Computed values

| compound | space group | method | result |
|---|---|---|---|
| Mg2Sc2Te5 | P-3m1 | r2SCAN+rVV10 | density 4.39 g/cc; cohesive energy per atom 3.77 eV per atom |
| AlFe2Se4 | P-3m1 | r2SCAN | density 4.68 g/cc; energy above the convex hull of competing phases 75 meV/atom; cohesive energy per atom 3.85 eV per atom; D(E_F) 0.21 per eV per atom |
| ReHgO3 | P4mm | r2SCAN+rVV10 | density 9.29 g/cc; energy above the convex hull of competing phases 22 meV/atom; cohesive energy per atom 4.86 eV per atom; D(E_F) 0.19 per eV per atom |
| HfPd2O6 | Pc | r2SCAN | density 8.35 g/cc; energy above the convex hull of competing phases 44 meV/atom; cohesive energy per atom 5.03 eV per atom |